tetragonal LaC2 (space group I4/mmm), +2.4% biaxial strain in the (001) plane; r2SCAN+SOC; calculated bandgap: 0.00 eV [lab value: unstrained LaC2 (tI6 (CaC2 type), I4/mmm): band gap 0 eV (a metal, no gap)]